compound; system; method; remark; result
C diffusion along the coincidence interface of Ir(111) with two sheets of graphene; matched at 13:16 surface cells, rotated by 13.9°, graphene strained by -0.5% and -0.5%; r2SCAN+rVV10; "the same calculation in r2SCAN missed its lab check; an idealized interface"; "interstitial C migration energy along [1̄01] 0.93 eV; interstitial C migration energy along [12̄1] 0.93 eV"
antipolar orthorhombic (Pbca) Hf0.5Zr0.5O2 with Ba on 3.12% of the cation sites and compensating vacancies on 1.56% of the O sites; clamped to the polar phase's (111) plane at -1% biaxial strain, in its own lowest orientation, one quasi-random Zr16Hf15BaO63 cell; DFT-LDA; not checked against measurements; "smallest of the three pseudocubic lattice parameters 4.964 Å; intermediate pseudocubic lattice constant 5.034 Å; longest edge of the pseudocubic cell 5.196 Å"
amorphous 1:4:1 indium-gallium-zinc oxide; "O atom (neighbours Ga at 1.91 Å (which has 5 O), Zn at 2.12 Å (4 O), In at 2.12 Å (5 O), In at 2.37 Å (6 O); 2.41 Å from the defect) at an O vacancy (charge +2; the missing O was bonded to 2 Ga and 1 Zn; nearest metals Ga at 1.9 Å, Zn at 2.1 Å, Ga at 2.6 Å, Ga at 3.4 Å and Ga at 3.4 Å)"; r2SCAN ΔSCF; "not checked against measurements; a learned potential made the glass; includes a lasting rearrangement of the glass; without the cell's charged background, about 0.2 eV higher per unit of positive charge"; ΔBE(O 1s) relative to the O mean in the defect-free film -0.11 eV
beta-Si₃N₄; Al_Si–B_Si complex, in its lowest form at each charge; hybrid DFT (HSE06); "the pair may not be bound; not checked against measurements"; "trap level Et − Ev (-2/-1) 1.74 eV; pressure coefficient of the (-1/-2) charge transition level with respect to the valence band edge 1 meV/GPa; rate of change with pressure of EC − ET for the (-1/-2) level 13 meV/GPa"
Ni at the coincidence-site-lattice interface Rh(111)/bcc Ta(110); one solute atom per 0.75 nm², matched at 6:5 surface cells, rotated by 19.5°, Ta strained by -0.4% and -2.4%; DFT (r2SCAN); "not checked against measurements; an idealized interface, with no sites tried inside the Ta; the host has moments that may be an artifact; the conductor would break within itself first"; E_seg,FS (solute, bulk Rh substitutional site to Rh fracture surface, negative if bound) -0.20 eV
Si(001)-2×1, clean, simulated with four surface dimers per cell; neutral Ga atom on Si's site, 1.18 nm² cell; rev-vdW-DF2//r2SCAN+rVV10; "r2SCAN+rVV10 missed its lab check; includes a rearrangement of the surface; may include the trapping of the dopant's carrier"; segregation energy to the 2nd atomic layer from the 9th (negative = energetically favored) -0.38 eV
exchange reaction SiH(CH₂CH₃)(CH₃)₂(g) + Zn(C₂H₅)₂(g) → SiH(CH₂CH₃)₂(CH₃)(g) + Zn(C₂H₅)(CH₃)(g); -; transition-state theory with Eckart tunneling on ωB97M-V//ωB97X-D3(BJ); not checked against measurements; "log₁₀ of the second-order rate constant (cm³ molecule⁻¹ s⁻¹) in the infinite-pressure limit at 100 °C -43.1; log₁₀ of the second-order rate constant (cm³ molecule⁻¹ s⁻¹) in the infinite-pressure limit at 200 °C -37.6; log₁₀ of the second-order rate constant (cm³ molecule⁻¹ s⁻¹) in the infinite-pressure limit at 300 °C -34.0; log₁₀ of the second-order rate constant (cm³ molecule⁻¹ s⁻¹) in the infinite-pressure limit at 400 °C -31.4"
wurtzite BeO; diffusion of the Ni_Be-V_Be complex, path: the lowest for long-range travel within one plane, charge -2; DFT (r2SCAN); not checked against measurements; migration energy barrier 1.81 eV
reconstructed amorphous SiO₂ surface with free OH, with 0.7 HCl/nm² added; recoil ejection of Cl from the surface, kick along the outward normal to the Cl atom, which has 1 Cl-Si bond to the surface and lies 0.33 Å below the highest atom, 1.45 nm² cell at 0 K, one trajectory after a recoil of 6.906 eV; r2SCAN molecular dynamics; a learned potential made the glass; "force pulling the Cl atom back toward the surface at 8.74 fs 2.58 eV/Å; force pulling the Cl atom back toward the surface at 17.74 fs 2.97 eV/Å; force pulling the Cl atom back toward the surface at 29.74 fs 2.69 eV/Å; force pulling the Cl atom back toward the surface at 41.74 fs 2.24 eV/Å; force pulling the Cl atom back toward the surface at 59.74 fs 1.03 eV/Å; force pulling the Cl atom back toward the surface at 80.74 fs 0.54 eV/Å"
m-HfO₂; S_O–Fᵢ complex, charge 0, spin 1/2, on the O site with 3 Hf at a mean 2.08 Å, about C1 symmetry, nucleus: F with 3 Hf at 2.24 to 2.52 Å, 4 O at 2.38 to 2.55 Å and 1 S at 2.54 Å, part of the defect, 2.54 Å from the atom with the most spin; DD-PBE0 on HSE06 geometries; this charge is never the stable one; "¹⁹F isotropic hyperfine interaction A_iso 25.3 MHz; anisotropic ¹⁹F hyperfine constant b (A∥ = a + 2b) 24.2 MHz; integrated spin magnetization in the atom's Voronoi volume 0.017 electrons"
non-crystalline Ga-Zn oxide of metal composition Ga:Zn = 1:5; "O atom (neighbours Ga at 1.88 Å (which has 4 O), Zn at 1.97 Å (4 O), Zn at 2.01 Å (3 O), Zn at 2.03 Å (4 O); 3.19 Å from the defect) at an O vacancy (charge +2; the missing O was bonded to 2 Ga and 1 Zn; nearest metals Zn at 2.3 Å, Ga at 2.9 Å, Ga at 2.9 Å, Zn at 3.0 Å and Zn at 3.2 Å)"; LAK on r2SCAN geometries; "such values missed their lab check; a learned potential made the glass; includes a lasting rearrangement of the glass"; "NQCC C_Q for ¹⁷O 1.27 MHz; quadrupolar asymmetry parameter ηQ 0.53"
initially bare Ru(10-10), after adsorbing 1.1 N per nm²; reaction 1/2 N2(g) → N(surface), 0.92 nm² cell; RPBE//r2SCAN+rVV10; "r2SCAN+rVV10 missed its lab check; r2SCAN+rVV10's magnetism here may be an artefact"; average reaction energy from zero to this coverage -0.29 eV